Formula & Space group & Functional & Average volume per atom [Å³/atom] \\
\hline
ScAl3O6 & R3 & DFT-LDA & 9.0 \\
CsCdClI2 & Pmmm, no. 47 & PET-OMat-S (machine-learned potential) & 39.2 \\
HfZrO4 & P-4m2 & DFT-LDA & 10.7 \\
half-Heusler IrMnSb & - & DFT (PBEsol) & 18.3 \\